First-principles data

transition-state theory on r2SCAN+rVV10 gives the ligand transfer O* + PCl3 → O-PCl2* + Cl*, which hands Cl to a top In atom (originally bonded to 5 O) on (111)-oriented bixbyite In2O3 with a clean surface (surface area of 1.78 nm² per cell) (remark: not checked against measurements; a barrierless path may exist; the barrier may be largely the molecule's release from another site; the ligand ends on another atom) a log10 of the rate in s⁻¹ at which a free site reacts over the barrier with the gas at 1 Torr, 150 °C of 1.7, a log10 of the rate in s⁻¹ at which a free site reacts over the barrier with the gas at 1 Torr, 250 °C of 1.7, a log10 of the rate in s⁻¹ at which a free site reacts over the barrier with the gas at 1 Torr, 350 °C of 1.7, a common logarithm of the elementary-step rate constant in s⁻¹ at 150 °C, referenced to the adsorbed state of 3.7, a common logarithm of the elementary-step rate constant in s⁻¹ at 250 °C, referenced to the adsorbed state of 5.5 and a common logarithm of the elementary-step rate constant in s⁻¹ at 350 °C, referenced to the adsorbed state of 6.7.
transition-state theory on HSE06-D3(BJ)//r2SCAN+rVV10 predicts that the reaction GeCl2(g) + H* → GeHCl2* (insertion in a surface bond) at a surface Si atom on H-covered Si(111) (1.15 nm² cell) (remark: not checked against measurements) has a decadic logarithm of the rate per available site in 1/s, from the gas phase over the barrier, at 1 Torr and 400 °C of -2.9, a decadic logarithm of the rate per available site in 1/s, from the gas phase over the barrier, at 1 Torr and 600 °C of -1.9, a decadic logarithm of the rate per available site in 1/s, from the gas phase over the barrier, at 1 Torr and 800 °C of -1.2, a decadic logarithm of the rate per available site in 1/s, from the gas phase over the barrier, at 1 Torr and 1000 °C of -0.7, a log k (base 10, s⁻¹) referenced to the adsorbed state, T = 400 °C of 4.0 and a log k (base 10, s⁻¹) referenced to the adsorbed state, T = 600 °C of 5.9.
transition-state theory on HSE06-D3(BJ)//r2SCAN+rVV10 with a CCSD(T) cluster correction predicts that the etch step (*N)SiF3 + HF(g) → *NH + SiF4(g) (HF breaking the last Si-N back bond, with a neighbouring group of the surface as the proton's relay; once the site has reacted with 2 HF; the site also has a dative bond to *NH2) on (10-10) face of beta-Si3N4 carrying 4.5 NH2 and 4.5 NH groups per square nanometer (simulation cell of 1.32 nm²) (remark: r2SCAN+rVV10 missed its lab check on barriers; this method's largest rise lies between other states) has a log base 10 of the number of barrier crossings per second per open site from the gas at 250 °C and 1 Torr of -1.7, a log base 10 of the number of barrier crossings per second per open site from the gas at 600 °C and 1 Torr of 1.3, a decadic logarithm of the barrier-crossing rate constant in s⁻¹ from the adsorbed state at 25 °C of -9.2, a decadic logarithm of the barrier-crossing rate constant in s⁻¹ from the adsorbed state at 250 °C of 1.5 and a decadic logarithm of the barrier-crossing rate constant in s⁻¹ from the adsorbed state at 600 °C of 7.2.
transition-state theory on RPBE//r2SCAN+rVV10 predicts that the ligand transfer Cl* + H(Me2amd) → Me2amd* + HCl (Me2amd = N,N'-dimethylacetamidinate), which hands Me2amd to a top La atom (originally bonded to 8 Cl) on (10-10)-oriented LaCl3 surface (surface area of 1.96 nm² per cell) (remark: r2SCAN+rVV10 missed its lab check on barriers; a lower path may exist) has a log10 of the rate in s⁻¹ at which a free site reacts over the barrier with the gas at 1 Torr, 250 °C of -12.7, a log10 of the rate in s⁻¹ at which a free site reacts over the barrier with the gas at 1 Torr, 350 °C of -10.7, a common logarithm of the elementary-step rate constant in s⁻¹ at 150 °C, referenced to the adsorbed state of -4.7, a common logarithm of the elementary-step rate constant in s⁻¹ at 250 °C, referenced to the adsorbed state of -1.3 and a common logarithm of the elementary-step rate constant in s⁻¹ at 350 °C, referenced to the adsorbed state of 1.0.
transition-state theory on rev-vdW-DF2//r2SCAN+rVV10 gives the reaction GaCH3(g) + H* → GaH(CH3)* (insertion in a surface bond) at a surface Sn atom next to Ge on H-covered Ge(001)-2×1 (2.56 nm² cell) (remark: not checked against measurements) a decadic logarithm of the rate per available site in 1/s, from the gas phase over the barrier, at 1 Torr and 300 °C of 3.6, a decadic logarithm of the rate per available site in 1/s, from the gas phase over the barrier, at 1 Torr and 400 °C of 3.4, a decadic logarithm of the rate per available site in 1/s, from the gas phase over the barrier, at 1 Torr and 500 °C of 3.3, a log k (base 10, s⁻¹) referenced to the adsorbed state, T = 300 °C of 10.8, a log k (base 10, s⁻¹) referenced to the adsorbed state, T = 400 °C of 11.0 and a log k (base 10, s⁻¹) referenced to the adsorbed state, T = 500 °C of 11.1.
transition-state theory on rev-vdW-DF2//r2SCAN+rVV10 predicts that the reaction Si2H6(g) → SiH3* + SiH3* (dissociative adsorption; SiH3 goes to the Ge atom and SiH3 to the Ga atom) at the two atoms of one dimer (bare Ge and bare Ga) on otherwise H-covered Ge(001)-2×1 (2.56 nm² cell) (remark: r2SCAN+rVV10 missed its lab check on barriers) has a decadic logarithm of the rate per available site in 1/s, from the gas phase over the barrier, at 1 Torr and 300 °C of -0.5, a decadic logarithm of the rate per available site in 1/s, from the gas phase over the barrier, at 1 Torr and 400 °C of -0.1, a decadic logarithm of the rate per available site in 1/s, from the gas phase over the barrier, at 1 Torr and 500 °C of 0.2, a log k (base 10, s⁻¹) referenced to the adsorbed state, T = 300 °C of 7.3, a log k (base 10, s⁻¹) referenced to the adsorbed state, T = 400 °C of 8.0 and a log k (base 10, s⁻¹) referenced to the adsorbed state, T = 500 °C of 8.6.
transition-state theory on RPBE//r2SCAN+rVV10 predicts that the reaction O-H* + AlMe3 → O-AlMe2* + CH4 (first ligand exchange) on SiO2(10-10) face of α-quartz with a vicinal silanol density of 7.6 per nm² (A = 1.31 nm² per surface cell) (remark: r2SCAN+rVV10 missed its lab check on barriers) has a decadic logarithm of the rate per available site in 1/s, from the gas phase over the barrier, at 1 Torr and 200 °C of -4.4, a decadic logarithm of the rate per available site in 1/s, from the gas phase over the barrier, at 1 Torr and 300 °C of -3.8 and a decadic logarithm of the rate per available site in 1/s, from the gas phase over the barrier, at 1 Torr and 400 °C of -3.3.
transition-state theory on rev-vdW-DF2//r2SCAN+rVV10 gives the etch step *AsH + HF(g) → F (on 1 Ga) + *AsH-H (HF splitting its H-F bond; once the site has reacted with 1 HF) on bare In0.5Ga0.5As(110) (1.46 nm² cell) (remark: not checked against measurements; a lower path may exist; the alloy is an ordered stand-in) a log base 10 of the number of barrier crossings per second per open site from the gas at 250 °C and 1 Torr of 0.1, a log base 10 of the number of barrier crossings per second per open site from the gas at 600 °C and 1 Torr of 1.8, a decadic logarithm of the barrier-crossing rate constant in s⁻¹ from the adsorbed state at 25 °C of -8.2, a decadic logarithm of the barrier-crossing rate constant in s⁻¹ from the adsorbed state at 250 °C of 1.7 and a decadic logarithm of the barrier-crossing rate constant in s⁻¹ from the adsorbed state at 600 °C of 7.0.
transition-state theory on RPBE//r2SCAN+rVV10 gives the ligand transfer F* + GeCl4 → Cl* + GeFCl3, which hands Cl to a top Sn atom (originally bonded to 6 F) on (001)-oriented SnF4 surface (surface area of 1.65 nm² per cell) (remark: r2SCAN+rVV10 missed its lab check on barriers) a log10 of the rate in s⁻¹ at which a free site reacts over the barrier with the gas at 1 Torr, 150 °C of -19.4, a log10 of the rate in s⁻¹ at which a free site reacts over the barrier with the gas at 1 Torr, 250 °C of -15.6 and a log10 of the rate in s⁻¹ at which a free site reacts over the barrier with the gas at 1 Torr, 350 °C of -13.0.
transition-state theory on rev-vdW-DF2//r2SCAN+rVV10 gives the etch step (*Ge)(*GeH)2GeCl + H2O(g) → (*Ge)(*GeH)GeCl(OH) + *GeH2 (H2O breaking the Ge-Ge chain bond) on Ge(110) surface with each topmost Ge atom bonded to one H atom (simulation cell of 1.36 nm²) (remark: r2SCAN+rVV10 missed its lab check on barriers) a log base 10 of the number of barrier crossings per second per open site from the gas at 25 °C and 1 Torr of -32.9, a log base 10 of the number of barrier crossings per second per open site from the gas at 250 °C and 1 Torr of -17.8, a log base 10 of the number of barrier crossings per second per open site from the gas at 600 °C and 1 Torr of -9.5, a decadic logarithm of the barrier-crossing rate constant in s⁻¹ from the adsorbed state at 25 °C of -27.7 and a decadic logarithm of the barrier-crossing rate constant in s⁻¹ from the adsorbed state at 250 °C of -11.3.
transition-state theory on ωB97M-V//r2SCAN+rVV10 predicts that the reaction H(g) + NH2* → NH* + H2(g) (abstraction by a radical) at a surface C atom at a step's edge on stepped 4H-SiC(0001) surface with bilayer steps, H-terminated except at the reaction site (H on an adjacent C, 2.62 nm² surface cell) (remark: r2SCAN+rVV10 missed its lab check on barriers) has a decadic logarithm of the rate per available site in 1/s, from the gas phase over the barrier, at 1 Torr and 1100 °C of 4.3, a decadic logarithm of the rate per available site in 1/s, from the gas phase over the barrier, at 1 Torr and 1350 °C of 4.5 and a decadic logarithm of the rate per available site in 1/s, from the gas phase over the barrier, at 1 Torr and 1600 °C of 4.6.
transition-state theory on rev-vdW-DF2//r2SCAN+rVV10 predicts that the ligand transfer F* + TiCl4 → Cl* + TiFCl3, which hands Cl to a top La atom (originally bonded to 9 F; already with 1 Cl in place of as many F) on LaF3(0001) (1.33 nm² cell) (remark: r2SCAN+rVV10 missed its lab check on barriers; a lower path may exist; other bonds change too; the products lie above the transition state) has a log10 of the rate in s⁻¹ at which a free site reacts over the barrier with the gas at 1 Torr, 250 °C of 4.2, a log10 of the rate in s⁻¹ at which a free site reacts over the barrier with the gas at 1 Torr, 350 °C of 3.6, a common logarithm of the elementary-step rate constant in s⁻¹ at 150 °C, referenced to the adsorbed state of 6.3, a common logarithm of the elementary-step rate constant in s⁻¹ at 250 °C, referenced to the adsorbed state of 7.5 and a common logarithm of the elementary-step rate constant in s⁻¹ at 350 °C, referenced to the adsorbed state of 8.2.